Formula & Space group & Case & Theory & Calculated band gap [eV] \\
\hline
Y3ScCu4 & P4/mmm & - & DFT-HSE06 & 0.0 \\
Zr2AlC & P63/mmc & on the lattice of Ti2AlC & HISS & 0.0 \\